Calculated properties

* Ce4NiOS6 (P6_3mc): HSE06 calculated band gap Eg 1.22 eV
* SrPd4P2 (Cmmm): r²SCAN calculated band gap Eg 0.00 eV